DFT results

- dissociation of adsorbed CH₃C(C)CCH₃ into adsorbed CH₃C(C)CCH₂ and adsorbed H on the Ru/Si-terminated (110) surface of CsCl-type RuSi: harmonic transition-state theory on r2SCAN+rVV10//rev-vdW-DF2 (remark: the same calculation in rev-vdW-DF2 missed its lab check on barriers) log10 of the forward rate constant in s⁻¹ at 200 °C 7.2, log10 of the forward rate constant in s⁻¹ at 300 °C 8.1, log10 of the forward rate constant in s⁻¹ at 400 °C 8.8, log10(k_rev/s⁻¹) at 300 °C, per site at unit coverages 9.2